DFT results

We ran r²SCAN on NaCa2YO4 in I-42m and found that its formation enthalpy is -3.12 eV atom⁻¹.
We ran r²SCAN on Fe6AlB6 in Cmmm, orthorhombic and found that its shear modulus of elasticity is 168 GPa and its elastic modulus is 408 GPa.
When Ta2NiPt3 in Pmm2, orthorhombic is calculated with r²SCAN, the net spin moment is 0.00 μ_B/atom.
We ran r²SCAN on the (10-11) facet of Ra3GaN3 in P6_3/m, hexagonal and found that its surface formation energy is 0.40 J/m^2.
When Cs9Na3Mn2W4O24 in P-3m1, trigonal is calculated with a learned potential, on a structure that the potential relaxed and DFT didn't, the equilibrium volume V_0 from ML force field relaxation only (no DFT relaxation) is 19.58 Å³ per atom, the ΔE_f with both energy and relaxation from an ML potential instead of DFT is -2.133 eV atom⁻¹ and the MLIP energy above competing phases (MLIP-relaxed structure, no DFT relaxation) is 11 meV atom⁻¹.
When Hf3Sn2CN in P21/m is calculated with r²SCAN, the net spin moment is 0.00 μ_B/atom.
We ran r²SCAN on SrCa2GeS4 in P3m1, trigonal and found that its r2SCAN electronic dielectric constant is 5.74.
When Ag4Zn7Al4GeTe16 in P-4, tetragonal is calculated with HSE, the net spin moment is 0.00 μ_B/atom.